Task: estimate the r2SCAN on r2SCAN+rVV10 geometries result for a surface Zn atom (bonded to 3 O, and to N of the adsorbate; 1.1 Å below the adsorbate-free surface's top heavy atom) beside the adsorbed product of the step O-H* + Ga(NMe2)3 → O-Ga(NMe2)2* + HNMe2 on hydroxyl-covered wurtzite-type ZnO(0001) bearing 5.6 bridge-bonded OH groups per square nanometer (coverage 0.92 per nm²) (remark: the slab has an unscreened polarization field; the product may have lower forms; less sure, as electrons probably drifted into a level that the hole pulls down).
Answer: Bader charge of Zn (with the core hole, counting its charge) 1.81 e